DFT results

Formula & System & Theory & Remark & net Ru atom uptake per ALD cycle at 400 °C [atoms/nm²] \\
\hline
Ru(DMPD)(EtCp)/H2 thermal ALD process for Ru on Ru(0001) & doses: 10 Pa for 2 s then 100 Pa for 10 s, with 5 s purges, dmpd: 2,4-dimethylpentadienyl & a mean-field microkinetic model on optB88-vdW//rev-vdW-DF2 (worse than guessing on published processes) & this model missed its lab check; the model has no sink for the precursor's carbon, so any that stays limits growth; self-limited growth, with solid C favoured & 0.17 \\